[RPBE//rev-vdW-DF2] reaction MoCp(CO)2(NO)* → MoCp(CO)(NO)* + CO* on Mo(321) precovered with 1.8 (Cp) per nm², 1.67 nm² cell: saddle-point energy with respect to the gaseous reactant = -1.74 eV, ΔE_TS relative to the clean surface (gas-phase reference for both) = 1.07 eV
[RPBE//rev-vdW-DF2] reaction Rh(C2H4)2(acac)* → Rh(C2H4)(acac)* + C2H4* on Rh(111), acac: acetylacetonate (remark: it probably has a faster way to split; DFT didn't follow the whole path): saddle-point energy with respect to the gaseous reactant = 0.98 eV
[RPBE//rev-vdW-DF2] CH3CH2CH2CH3* → CH3CH2CH2CH2* + H* on Ru(0001): saddle-point energy with respect to the gaseous reactant = 1.31 eV